Computed values

NaMn4O8 in C2/m
functional: r²SCAN+U
mass density: 3.76 g/cm3

Cs2MnO3 in C2, monoclinic, element: Mn
functional: PBEsol+U+V (U and V by linear response)
maximum local magnetic moment (PBEsol+U+V): 2.38 Bohr magnetons

AcScSb in I4/mmm
functional: r²SCAN+rVV10
calculated VBM–CBM gap: 0.00 eV

SmCd3 in P6_3/mmc, hexagonal
functional: r2SCAN
cell volume per atom: 24.4 Å^3/atom

RbMnCl4 in P2_1/c, monoclinic
functional: r²SCAN+U+rVV10
largest site-resolved magnetic moment: 3.78 Bohr magnetons
saturation magnetic polarisation Js: 0.29 T
energy change from FM to the most stable non-FM ordering: 2 meV per magnetic atom

SrPt3Al4 in P4/mmm, tetragonal, non-spin-polarized
functional: r2SCAN
incompressibility: 110 GPa

TlCu2VS4 in Ama2, orthorhombic
functional: r²SCAN+rVV10
magnetization M: 0.00 μB per atom

CuFe2O4 in R3m, rhombohedral
functional: r2SCAN
cell volume per atom: 10.4 Å^3/atom